Simulation summary

Zn4CuGaAs (P4/mmm)
functional: SevenNet-0 (machine-learned potential)
remark: without LO-TO splitting
ω_max(Γ): 155 1/cm

Sr3STe2 (P-3m1)
functional: evGW0@r2SCAN
calculated VBM–CBM gap: 3.21 eV

trigonal Bi2CoO6 (P-31m), +2.4% uniaxial strain along [0001], other dimensions held
functional: LDA+U
magnetic moment per atom: 0.34 Bohr magnetons per atom

orthorhombic Cd3MgS2Se2 (Fmm2)
functional: GGA-PBEsol
remark: doubtful
direction-averaged optical dielectric constant: 6.192
lattice thermal conductivity (κxx + κyy + κzz)/3 at room temperature: 5.421 W/(m K)
average lattice thermal conductivity of the isotopically pure crystal at room temperature: 5.526 W/(m K)
direction-averaged n(0): 2.488

hexagonal AlMg2 (P63/mmc)
functional: GGA-PBEsol
calculated VBM–CBM gap: 0.00 eV

tetragonal Au2CdS4Si (I-42m)
functional: DFT-LDA
mean atomic volume: 21.0 Å³/atom

orthorhombic SeTi3 (Cmcm)
functional: MACE-MPA-0 (machine-learned potential)
Voigt–Reuss–Hill shear modulus: 51.88 GPa
E_Hill: 138.4 GPa
Poisson's ratio (Hill): 0.334
polycrystalline longitudinal sound velocity: 6.083 km s⁻¹
S-wave velocity of the polycrystalline material: 3.036 km s⁻¹
Debye temperature derived from elastic moduli: 399.0 K

rhombohedral Cd3Hg2S4Se (R3m), +3% biaxial strain in the (0001) plane
functional: Stillinger-Weber (force field)
lowest optical phonon frequency at Γ (imaginary shown as negative): 38.38 1/cm